formula  symmetry  theory  result
Ga$_{3}$Pd$_{4}$Y$_{2}$Ge  P$\bar{4}$m2, No. 115  r2SCAN  states at the Fermi level per eV per atom of its element (Y 4d) 0.72; states at the Fermi level per eV per atom of its element (Pd 4d) 0.29; states at the Fermi level per eV per atom of its element (Ga 4s) 0.032; states at the Fermi level per eV per atom of its element (Ga 4p) 0.48; states at the Fermi level per eV per atom of its element (Ge 4s) 0.022; states at the Fermi level per eV per atom of its element (Ge 4p) 0.23
RuCa$_{2}$O$_{4}$  I4/mmm, No. 139  r2SCAN  resistivity times mean free path along worst axis 206 ×10⁻¹⁶ Ω m²; spin polarisation of current -100 %
Sc5CuAl4  P4/mmm  r2SCAN  energy of formation -0.43 eV per atom
Bi$_{4}$SnIn$_{15}$  P4/mmm, No. 123  r2SCAN+rVV10  colour CIELAB (L*) 92; colour CIELAB (a*) -1; colour CIELAB (b*) -1; colour CIELAB (C*) 1
Y3AlN  Pm-3m  r2SCAN  elastic constant (C11) 194 GPa; elastic constant (C12) 43.2 GPa; elastic constant (C44) 69.8 GPa
GaMn$_{8}$V$_{3}$  P3m1, No. 156  r2SCAN  energy of formation 0.08 eV per atom
CaYAgSe2S  Cmcm  r2SCAN  field gradient Vzz (Y) 3.26 ×10²¹ V/m²; field gradient's asymmetry (Y) 0.06; field gradient Vzz (Se) 10.3 ×10²¹ V/m²; field gradient's asymmetry (Se) 0.00; field gradient Vzz (S) -3.75 ×10²¹ V/m²; field gradient's asymmetry (S) 0.47
Pt$_{6}$RhRu  P4/mmm, No. 123  r2SCAN  calculated band gap with spin-orbit coupling 0.00 eV